Crystal	Theory	Band offset VBM(film) − VBM(substrate) [eV]	Band offset CBM(film) − CBM(substrate) [eV]
film of cubic Ca3SnO(110) on cubic SrF2(110)	r²SCAN+rVV10 with HSE06 band edges	7.87	-0.960
film of trigonal SrZn2As2(10-11) on rhombohedral Sr3P2O8(01-15)	r²SCAN+rVV10 with HSE06 band edges	4.47	-1.97
film of cubic SiGe(110) on cubic MgTe2(110)	r²SCAN+rVV10 with HSE06 band edges	0.975	0.241
film of InSe(0001) (P6_3/mmc) on monoclinic SrSiO3(11-1)	r²SCAN+rVV10 with HSE06 band edges	2.58	-2.76
film of monoclinic XeF4(10-2) on perovskite LaRhO3(001)	r²SCAN+rVV10 with HSE06 band edges	-2.04	0.456
C2/m In2Si2O7(110) on P63/mmc BN(0001)	r²SCAN+rVV10 with HSE06 band edges	-1.97	-2.71
film of tetragonal PbTiO3(100) on hexagonal MoSe2(0001)	r²SCAN+rVV10 with HSE06 band edges	-0.611	0.846
R-3m BaSiF6(11-20) on Fddd RuAl2(001)	r²SCAN+rVV10 with HSE06 band edges	-6.61	3.11